Relaxed structures from a DFT study of Y substituting for Hf at the (-111) twin boundary in monoclinic HfO2

They can include metastable forms and reference structures, such as a clean host or a free molecule. Learned potentials proposed many of the starting structures, and made any amorphous part.

A periodic cell (Hf119O240Y, charge -1), relaxed in r2SCAN:
360
Lattice="10.2331 -6.5272 0 9.9524 6.5272 0 3.0351 1.2752 31.4417" pbc="T T T"
O 1.638 0.692 0.035
O 8.366 0.693 0.036
O 15.095 0.692 0.035
O 10.002 -2.747 0.264
O 6.497 3.78 0.265
O 13.225 3.78 0.264
Hf 9.937 -4.957 0.519
O 6.258 -0.59 0.46
O 12.987 -0.59 0.46
Hf 6.433 1.571 0.52
Hf 13.16 1.57 0.52
O 9.482 5.937 0.46
Hf 8.268 -1.396 0.732
Hf 14.996 -1.396 0.733
Hf 11.491 5.131 0.733
Hf 5.055 -2.088 1.126
Hf 11.784 -2.088 1.127
Hf 8.279 4.439 1.128
O 6.978 -2.956 1.229
O 13.707 -2.956 1.228
Hf 3.255 1.529 1.244
Hf 9.982 1.53 1.245
Hf 16.711 1.529 1.244
O 10.202 3.572 1.229
O 3.471 -0.63 1.571
O 10.2 -0.63 1.571
O 16.928 -0.631 1.571
O 11.506 -4.105 1.82
O 8.001 2.422 1.822
O 14.729 2.422 1.82
O 8.723 -4.919 2.139
O 5.219 1.608 2.141
O 11.946 1.609 2.14
O 7.995 -0.943 2.781
O 14.724 -0.944 2.782
O 11.219 5.583 2.782
O 5.217 -1.78 3.164
O 11.947 -1.78 3.164
O 8.441 4.747 3.165
O 3.022 1.32 3.41
O 9.75 1.321 3.41
O 16.479 1.32 3.409
Hf 3.204 -0.866 3.699
Hf 9.933 -0.867 3.698
Hf 16.662 -0.866 3.7
O 9.775 -2.907 3.81
O 6.27 3.621 3.812
O 12.997 3.621 3.811
Hf 11.725 -3.822 3.972
Hf 8.219 2.706 3.976
Hf 14.947 2.704 3.971
Hf 8.482 -4.466 4.143
Hf 4.977 2.063 4.144
Hf 11.703 2.064 4.144
O 10.43 -5.352 4.309
O 6.925 1.175 4.311
O 13.652 1.175 4.309
Hf 6.737 -0.858 4.395
Hf 13.466 -0.858 4.396
Hf 9.96 5.669 4.397
O 6.971 -3.048 4.698
O 13.7 -3.048 4.7
O 10.191 3.48 4.701
O 4.748 0.034 4.897
O 11.476 0.034 4.896
O 18.205 0.035 4.897
O 8.662 -0.758 5.284
O 15.39 -0.755 5.286
O 11.885 5.771 5.285
O 11.52 -3.361 5.952
O 8.01 3.166 5.957
O 14.743 3.165 5.95
O 8.718 -4.189 6.318
O 5.214 2.34 6.322
O 11.938 2.34 6.318
O 6.493 -1.084 6.538
O 13.22 -1.083 6.539
O 9.714 5.445 6.54
Hf 6.731 -3.276 6.851
Hf 13.461 -3.274 6.854
Hf 9.949 3.253 6.858
O 3.039 1.216 6.952
O 9.763 1.215 6.952
O 16.494 1.216 6.955
Hf 4.986 0.327 7.1
Hf 11.712 0.326 7.098
Hf 18.441 0.327 7.106
Hf 1.739 -0.335 7.295
Hf 8.466 -0.337 7.295
Hf 15.194 -0.335 7.298
O 3.689 -1.227 7.414
O 10.418 -1.229 7.415
O 17.145 -1.225 7.422
Hf 10.225 -3.265 7.54
Hf 13.444 3.266 7.536
Hf 6.717 3.265 7.552
O 10.471 -5.453 7.835
O 6.96 1.071 7.836
O 13.685 1.077 7.83
O 11.466 4.177 8.05
O 8.243 -2.355 8.052
O 14.972 -2.35 8.055
O 12.164 -3.18 8.422
O 8.657 3.352 8.43
O 15.388 3.355 8.42
O 4.788 0.746 9.091
O 11.514 0.754 9.086
O 18.255 0.772 9.09
O 8.708 -0.051 9.468
O 1.984 -0.046 9.475
O 15.418 -0.03 9.473
O 9.991 -3.485 9.681
O 6.474 3.02 9.688
O 13.21 3.042 9.67
O 13.243 -1.184 10.032
Hf 6.713 0.847 9.997
Hf 20.174 0.846 10
Hf 13.439 0.851 9.991
O 6.533 -1.19 10.053
O 9.757 5.339 10.051
Hf 8.474 -2.072 10.253
Hf 15.199 -2.059 10.268
Hf 11.696 4.455 10.257
Hf 11.962 -2.71 10.42
Hf 8.45 3.823 10.436
Hf 15.186 3.815 10.415
O 13.909 -3.636 10.561
O 10.42 2.892 10.552
O 17.138 2.901 10.56
Hf 3.523 0.856 10.693
Hf 10.248 0.858 10.685
Hf 16.976 0.854 10.693
O 17.162 -1.312 10.888
O 10.425 -1.326 10.969
O 13.654 5.193 10.973
O 11.744 -4.76 11.213
O 8.248 1.749 11.206
O 14.954 1.781 11.206
O 5.456 0.885 11.598
O 12.181 0.938 11.594
O 18.93 0.914 11.603
O 14.863 -1.606 12.224
O 11.46 4.937 12.245
O 8.231 -1.612 12.251
O 8.758 4.057 12.54
O 12.153 -2.428 12.557
O 15.412 4.098 12.557
O 3.263 0.634 12.816
O 9.991 0.618 12.812
O 16.729 0.734 12.794
O 6.489 2.829 13.123
Hf 13.421 5.002 13.149
O 9.973 -3.579 13.158
Hf 10.198 -1.537 13.151
Y 16.943 -1.524 13.198
Hf 8.397 2.051 13.249
Hf 15.131 2.091 13.25
O 13.189 2.969 13.152
Hf 11.912 -4.444 13.255
Hf 5.203 1.382 13.677
Hf 11.915 1.403 13.662
Hf 18.66 1.4 13.674
Hf 7.025 -1.59 13.888
Hf 13.731 -1.556 13.879
O 13.89 0.618 13.89
O 20.688 0.601 13.929
Hf 10.246 4.943 13.884
O 7.216 0.55 13.987
O 13.67 -3.775 14.148
O 10.155 2.725 14.167
O 16.886 2.759 14.176
O 5.087 -0.719 14.369
O 11.805 -0.698 14.373
O 18.644 -0.649 14.431
O 8.939 -1.352 14.728
O 12.157 5.198 14.723
O 15.514 -1.257 14.813
O 5.332 2.24 15.534
O 12.063 2.235 15.531
O 18.787 2.227 15.54
O 11.567 -3.295 15.757
O 14.812 3.246 15.786
O 8.075 3.275 15.78
O 6.964 -1.932 16.09
O 10.204 4.587 16.097
O 13.643 -1.97 16.164
O 3.539 0.354 16.205
O 10.253 0.364 16.208
O 16.995 0.359 16.223
Hf 13.61 -4.087 16.354
Hf 10.107 2.439 16.355
Hf 16.833 2.429 16.363
Hf 5.007 -1.131 16.525
Hf 11.723 -1.14 16.53
Hf 18.473 -1.118 16.534
Hf 8.426 -0.535 16.728
Hf 15.142 -0.55 16.743
Hf 11.664 5.987 16.732
O 6.439 0.327 16.943
O 13.162 0.324 16.929
Hf 10.151 -4.137 17.021
O 19.915 0.326 16.96
Hf 6.644 2.4 17.024
Hf 13.372 2.388 17.022
O 9.865 -1.95 17.329
O 16.598 -1.949 17.342
O 13.095 4.577 17.33
O 12.076 -5.02 17.57
O 8.557 1.51 17.564
O 15.285 1.498 17.574
O 4.615 2.519 17.961
O 11.341 2.525 17.96
O 18.066 2.535 17.964
O 12.056 -1.68 18.523
O 8.57 4.837 18.519
O 15.295 4.832 18.51
O 8.138 -0.843 18.884
O 14.862 -0.848 18.915
O 11.368 5.681 18.89
O 10.339 -3.926 19.19
O 6.835 2.601 19.193
O 13.56 2.599 19.191
Hf 10.109 -1.737 19.456
Hf 16.838 -1.739 19.46
O 3.591 0.305 19.526
O 10.314 0.31 19.524
O 17.047 0.308 19.525
Hf 13.336 4.786 19.455
Hf 11.853 -5.342 19.696
Hf 8.348 1.187 19.697
Hf 15.075 1.184 19.702
Hf 4.859 1.867 19.889
Hf 11.585 1.869 19.891
Hf 18.314 1.868 19.89
O 13.132 -3.794 20.102
Hf 6.617 -1.757 20.109
Hf 13.34 -1.757 20.116
O 9.627 2.734 20.105
O 16.356 2.732 20.107
Hf 9.841 4.772 20.112
O 6.38 0.426 20.434
O 13.104 0.431 20.44
O 19.838 0.428 20.436
O 8.596 -2.641 20.671
O 15.328 -2.649 20.677
O 11.823 3.885 20.672
O 11.401 -1.811 21.034
O 18.137 -1.812 21.032
O 14.632 4.713 21.028
O 8.564 0.702 21.692
O 15.292 0.701 21.696
O 11.788 7.231 21.692
O 4.635 1.557 22.072
O 11.362 1.561 22.072
O 18.092 1.559 22.07
O 6.855 -1.543 22.281
O 13.582 -1.543 22.282
O 10.08 4.985 22.284
Hf 6.618 0.644 22.579
Hf 13.345 0.646 22.581
Hf 20.075 0.645 22.579
O 10.317 -3.841 22.668
O 6.814 2.685 22.669
O 13.542 2.687 22.668
Hf 15.09 -2.95 22.842
Hf 8.361 -2.949 22.843
Hf 11.585 3.579 22.843
Hf 11.614 -2.298 23.01
Hf 8.111 4.23 23.01
Hf 14.839 4.23 23.008
O 9.657 -1.406 23.204
O 16.387 -1.406 23.203
O 12.884 5.121 23.2
Hf 3.125 0.636 23.273
Hf 9.852 0.636 23.274
Hf 16.582 0.636 23.275
O 13.124 -3.703 23.582
O 9.619 2.825 23.583
O 16.348 2.824 23.582
O 5.111 -0.283 23.797
O 11.838 -0.281 23.797
O 18.568 -0.281 23.797
O 7.907 0.584 24.171
O 14.635 0.584 24.173
O 21.364 0.584 24.171
O 15.299 -3.436 24.836
O 11.794 3.092 24.835
O 18.522 3.092 24.836
O 11.381 -2.609 25.196
O 7.877 3.918 25.196
O 14.606 3.918 25.195
O 3.366 0.854 25.428
O 10.094 0.854 25.428
O 16.823 0.854 25.429
Hf 13.361 -3.491 25.743
Hf 9.856 3.037 25.743
Hf 16.584 3.037 25.743
O 6.848 -1.453 25.755
O 13.577 -1.453 25.755
O 10.072 5.074 25.755
Hf 11.615 -0.587 25.959
Hf 18.344 -0.587 25.959
Hf 14.839 5.939 25.959
Hf 8.126 0.094 26.151
Hf 14.854 0.093 26.152
Hf 11.35 6.621 26.151
O 6.155 0.971 26.347
O 12.883 0.971 26.347
O 19.612 0.971 26.347
Hf 9.865 -3.508 26.398
Hf 6.361 3.019 26.398
Hf 13.09 3.019 26.398
O 9.642 -1.321 26.671
O 16.371 -1.321 26.671
O 12.866 5.206 26.671
O 11.84 -4.405 26.975
O 8.335 2.122 26.976
O 15.064 2.122 26.976
O 14.635 -3.548 27.354
O 11.13 2.979 27.354
O 17.858 2.979 27.354
O 11.867 -1.264 27.894
O 18.595 -1.264 27.894
O 15.09 5.263 27.893
O 7.917 -0.229 28.292
O 14.646 -0.228 28.292
O 11.141 6.299 28.292
O 10.108 -3.302 28.532
O 6.604 3.225 28.532
O 13.332 3.225 28.532
Hf 9.83 -1.119 28.831
Hf 16.559 -1.119 28.831
Hf 13.054 5.409 28.831
O 3.31 0.949 28.913
O 10.039 0.949 28.913
O 16.767 0.949 28.913
Hf 8.047 1.811 29.113
Hf 14.775 1.812 29.113
Hf 21.504 1.811 29.113
Hf 4.746 2.401 29.323
Hf 11.474 2.401 29.323
Hf 18.202 2.401 29.323
Hf 13.096 -1.164 29.489
Hf 9.591 5.363 29.489
Hf 16.319 5.363 29.489
O 6.216 0.91 29.64
O 12.944 0.91 29.641
O 19.673 0.91 29.64
O 13.026 -3.321 29.772
O 9.522 3.206 29.773
O 16.25 3.206 29.773
O 8.395 -1.962 30.097
O 15.124 -1.962 30.096
O 11.619 4.565 30.096
O 11.15 -0.961 30.312
O 17.879 -0.961 30.313
O 14.374 5.567 30.313
O 7.558 2.594 31.117
O 14.286 2.594 31.116
O 21.015 2.594 31.116

A periodic cell (Hf119O240Y, charge -1), relaxed in r2SCAN:
360
Lattice="10.2331 -6.5272 0 9.9524 6.5272 0 3.0351 1.2752 31.4417" pbc="T T T"
O 1.673 0.697 0.048
O 8.402 0.697 0.049
O 15.13 0.696 0.049
O 10.04 -2.742 0.276
O 6.535 3.785 0.277
O 13.263 3.785 0.276
Hf 9.972 -4.952 0.529
O 6.293 -0.585 0.473
O 13.02 -0.585 0.473
Hf 6.467 1.576 0.53
Hf 13.195 1.576 0.53
O 9.516 5.942 0.472
Hf 8.302 -1.391 0.742
Hf 15.03 -1.391 0.742
Hf 11.526 5.136 0.741
Hf 5.09 -2.082 1.139
Hf 11.817 -2.081 1.141
Hf 8.313 4.445 1.139
O 7.012 -2.95 1.242
O 13.739 -2.95 1.242
O 10.235 3.577 1.242
Hf 3.289 1.535 1.254
Hf 10.018 1.535 1.255
Hf 16.746 1.535 1.254
O 3.504 -0.626 1.585
O 10.232 -0.626 1.586
O 16.96 -0.626 1.585
O 11.538 -4.1 1.836
O 8.034 2.427 1.836
O 14.762 2.428 1.835
O 8.756 -4.915 2.153
O 5.252 1.614 2.154
O 11.98 1.613 2.155
O 8.026 -0.937 2.797
O 14.753 -0.938 2.797
O 11.25 5.589 2.795
O 5.248 -1.775 3.178
O 11.976 -1.774 3.18
O 8.472 4.752 3.179
O 3.053 1.326 3.423
O 9.782 1.326 3.424
O 16.51 1.326 3.423
Hf 3.235 -0.861 3.71
Hf 9.963 -0.861 3.713
Hf 16.69 -0.861 3.711
O 9.804 -2.901 3.825
O 6.3 3.627 3.828
O 13.028 3.626 3.826
Hf 11.754 -3.818 3.983
Hf 8.25 2.711 3.984
Hf 14.978 2.71 3.983
Hf 8.511 -4.459 4.154
Hf 5.007 2.067 4.155
Hf 11.734 2.067 4.157
O 10.459 -5.346 4.325
O 6.955 1.182 4.326
O 13.682 1.182 4.325
Hf 6.768 -0.851 4.408
Hf 13.494 -0.85 4.41
Hf 9.991 5.674 4.407
O 6.998 -3.042 4.715
O 13.727 -3.042 4.715
O 10.222 3.485 4.716
O 4.777 0.041 4.91
O 11.504 0.041 4.915
O 18.232 0.041 4.911
O 8.691 -0.751 5.301
O 15.418 -0.748 5.3
O 11.914 5.776 5.298
O 11.545 -3.355 5.966
O 8.042 3.17 5.97
O 14.769 3.17 5.967
O 8.743 -4.184 6.334
O 5.241 2.345 6.337
O 11.966 2.345 6.338
O 6.519 -1.075 6.554
O 13.246 -1.074 6.556
O 9.743 5.452 6.553
Hf 6.756 -3.268 6.865
Hf 13.485 -3.269 6.865
Hf 9.979 3.259 6.871
O 3.062 1.223 6.965
O 9.791 1.222 6.972
O 16.518 1.224 6.972
Hf 5.012 0.334 7.117
Hf 11.736 0.335 7.127
Hf 18.466 0.331 7.112
Hf 1.764 -0.328 7.305
Hf 8.492 -0.33 7.311
Hf 15.218 -0.327 7.307
O 3.713 -1.22 7.43
O 10.443 -1.222 7.435
O 17.168 -1.22 7.429
Hf 10.249 -3.257 7.553
Hf 6.748 3.271 7.557
Hf 13.473 3.273 7.554
O 10.489 -5.448 7.853
O 6.991 1.08 7.858
O 13.71 1.081 7.857
O 8.267 -2.347 8.066
O 14.995 -2.344 8.066
O 11.49 4.185 8.068
O 12.19 -3.171 8.438
O 8.686 3.363 8.445
O 15.413 3.366 8.439
O 4.811 0.761 9.1
O 11.531 0.761 9.118
O 18.271 0.753 9.105
O 1.998 -0.04 9.486
O 8.736 -0.048 9.49
O 15.455 -0.037 9.489
O 10.013 -3.476 9.693
O 6.504 3.044 9.694
O 13.235 3.047 9.692
Hf 20.19 0.848 10.011
Hf 6.749 0.861 10.02
Hf 13.456 0.857 10.014
O 6.556 -1.177 10.086
O 13.274 -1.177 10.065
O 9.774 5.344 10.099
Hf 8.499 -2.064 10.269
Hf 15.224 -2.064 10.258
Hf 11.719 4.464 10.268
Hf 11.98 -2.703 10.436
Hf 15.207 3.822 10.438
Hf 8.478 3.794 10.458
O 13.93 -3.62 10.578
O 10.439 2.902 10.579
O 17.156 2.902 10.569
Hf 3.538 0.865 10.697
Hf 10.246 0.87 10.732
Hf 16.992 0.867 10.701
O 10.455 -1.316 10.995
O 17.187 -1.323 10.977
O 13.678 5.206 10.982
O 11.759 -4.752 11.23
O 8.26 1.767 11.232
O 14.982 1.78 11.233
O 5.461 0.937 11.59
O 12.205 0.941 11.62
O 18.932 0.961 11.605
O 14.971 -1.582 12.232
O 8.268 -1.63 12.258
O 11.489 4.931 12.255
O 12.205 -2.423 12.567
O 8.7 4.071 12.582
O 15.434 4.106 12.569
O 3.278 0.631 12.819
O 16.721 0.64 12.809
O 10 0.632 12.854
Hf 16.944 -1.536 13.141
O 6.479 2.95 13.127
O 10.006 -3.568 13.19
Hf 10.223 -1.524 13.17
O 13.247 2.953 13.175
Hf 13.448 4.997 13.164
Hf 11.922 -4.443 13.28
Hf 15.167 2.079 13.29
Hf 8.419 2.107 13.406
Hf 5.211 1.392 13.647
Hf 11.953 1.4 13.669
Hf 18.651 1.402 13.67
O 7.17 0.545 13.835
Hf 7.039 -1.561 13.877
Hf 13.774 -1.58 13.871
O 13.965 0.58 13.947
Hf 10.269 4.955 13.88
O 20.685 0.598 13.955
O 13.701 -3.781 14.138
O 10.314 2.779 14.076
O 16.951 2.771 14.132
O 18.564 -0.672 14.259
O 5.091 -0.709 14.379
O 11.845 -0.696 14.372
O 15.672 -1.407 14.7
O 8.952 -1.298 14.733
O 12.186 5.218 14.729
O 5.371 2.207 15.52
O 12.122 2.214 15.55
O 8.153 2.792 15.467
O 18.82 2.154 15.568
O 11.62 -3.274 15.745
O 14.849 3.247 15.771
O 16.783 0.481 15.973
O 6.996 -1.906 16.071
O 13.712 -1.931 16.075
O 10.209 4.568 16.053
O 3.573 0.359 16.223
O 10.304 0.366 16.207
Hf 10.183 2.44 16.326
Hf 13.67 -4.084 16.361
Hf 16.847 2.464 16.361
Hf 5.043 -1.121 16.531
Hf 11.771 -1.121 16.527
Y 18.483 -0.919 16.531
Hf 8.476 -0.513 16.744
Hf 15.167 -0.543 16.724
Hf 11.709 5.986 16.737
Hf 10.222 -4.104 17.03
O 6.49 0.336 16.95
O 13.208 0.324 16.953
O 20.1 0.399 17.032
Hf 6.707 2.385 16.988
Hf 13.422 2.396 17.05
O 16.61 -1.969 17.298
O 9.91 -1.93 17.33
O 13.147 4.57 17.335
O 12.184 -4.951 17.602
O 8.626 1.543 17.601
O 15.323 1.532 17.619
O 4.675 2.515 17.95
O 11.386 2.529 17.97
O 18.107 2.508 17.958
O 12.115 -1.695 18.508
O 15.348 4.829 18.509
O 8.603 4.774 18.577
O 8.185 -0.836 18.886
O 14.915 -0.845 18.89
O 11.428 5.681 18.899
O 10.382 -3.914 19.192
O 6.874 2.592 19.184
O 13.602 2.605 19.213
Hf 16.902 -1.755 19.445
Hf 10.16 -1.731 19.464
O 3.647 0.306 19.532
O 10.367 0.31 19.529
O 17.106 0.306 19.481
Hf 13.381 4.788 19.468
Hf 11.906 -5.336 19.692
Hf 8.396 1.2 19.708
Hf 15.126 1.186 19.706
Hf 4.911 1.869 19.889
Hf 11.63 1.873 19.903
Hf 18.364 1.868 19.891
O 13.187 -3.791 20.111
Hf 6.666 -1.754 20.117
Hf 13.399 -1.755 20.113
O 16.408 2.732 20.122
Hf 9.875 4.774 20.117
O 9.68 2.726 20.155
O 6.43 0.427 20.443
O 13.157 0.427 20.442
O 19.888 0.433 20.436
O 8.645 -2.634 20.672
O 15.378 -2.644 20.676
O 11.874 3.888 20.685
O 11.456 -1.81 21.032
O 14.682 4.717 21.035
O 18.166 -1.794 21.057
O 8.612 0.691 21.704
O 15.348 0.689 21.701
O 11.838 7.234 21.696
O 4.684 1.557 22.077
O 11.416 1.556 22.085
O 18.14 1.557 22.073
O 6.903 -1.545 22.29
O 13.632 -1.544 22.284
O 10.124 4.988 22.301
Hf 6.665 0.643 22.586
Hf 13.396 0.642 22.585
Hf 20.123 0.643 22.58
O 10.365 -3.84 22.671
O 6.862 2.684 22.675
O 13.593 2.685 22.673
Hf 8.409 -2.951 22.848
Hf 15.139 -2.95 22.845
Hf 11.63 3.579 22.847
Hf 11.662 -2.298 23.012
Hf 8.156 4.232 23.019
Hf 14.886 4.228 23.014
O 9.707 -1.408 23.209
O 16.431 -1.409 23.226
O 12.931 5.121 23.207
Hf 3.171 0.637 23.276
Hf 9.9 0.636 23.281
Hf 16.631 0.634 23.282
O 13.171 -3.702 23.588
O 9.665 2.822 23.592
O 16.395 2.822 23.59
O 5.158 -0.283 23.805
O 11.889 -0.285 23.805
O 18.613 -0.277 23.808
O 7.953 0.582 24.181
O 14.682 0.585 24.18
O 21.41 0.585 24.177
O 15.342 -3.437 24.843
O 11.839 3.096 24.844
O 18.567 3.095 24.843
O 11.426 -2.61 25.203
O 7.922 3.918 25.209
O 14.65 3.918 25.204
O 3.41 0.854 25.435
O 10.14 0.854 25.438
O 16.867 0.856 25.441
Hf 13.405 -3.491 25.747
Hf 9.9 3.037 25.749
Hf 16.628 3.037 25.749
O 6.891 -1.453 25.768
O 13.621 -1.453 25.768
O 10.116 5.075 25.767
Hf 11.659 -0.588 25.965
Hf 18.387 -0.586 25.967
Hf 14.882 5.941 25.965
Hf 8.169 0.095 26.158
Hf 14.897 0.095 26.158
Hf 11.392 6.623 26.155
Hf 9.909 -3.506 26.405
O 6.198 0.971 26.356
O 12.927 0.972 26.354
O 19.656 0.973 26.355
Hf 6.403 3.02 26.405
Hf 13.132 3.021 26.405
O 9.685 -1.32 26.681
O 16.412 -1.32 26.682
O 12.908 5.208 26.68
O 11.883 -4.404 26.985
O 8.379 2.122 26.986
O 15.106 2.124 26.986
O 14.676 -3.549 27.363
O 11.172 2.978 27.364
O 17.901 2.978 27.363
O 11.907 -1.259 27.905
O 18.635 -1.258 27.906
O 15.13 5.268 27.905
O 7.958 -0.226 28.303
O 14.686 -0.225 28.303
O 11.181 6.302 28.301
O 10.149 -3.298 28.541
O 6.645 3.228 28.542
O 13.373 3.229 28.542
Hf 9.87 -1.116 28.839
Hf 16.598 -1.116 28.839
Hf 13.093 5.412 28.838
O 3.349 0.952 28.926
O 10.078 0.952 28.926
O 16.806 0.952 28.926
Hf 8.086 1.814 29.12
Hf 14.815 1.814 29.12
Hf 21.544 1.814 29.119
Hf 4.785 2.406 29.331
Hf 11.513 2.406 29.332
Hf 18.242 2.406 29.332
Hf 13.135 -1.159 29.498
Hf 9.631 5.369 29.499
Hf 16.358 5.368 29.498
O 6.255 0.914 29.653
O 12.984 0.914 29.653
O 19.712 0.914 29.652
O 13.063 -3.318 29.785
O 9.559 3.21 29.785
O 16.287 3.21 29.785
O 8.434 -1.961 30.106
O 15.162 -1.962 30.104
O 11.657 4.567 30.105
O 11.188 -0.957 30.325
O 17.916 -0.956 30.325
O 14.411 5.571 30.324
O 7.593 2.6 31.13
O 14.321 2.6 31.13
O 21.05 2.6 31.129
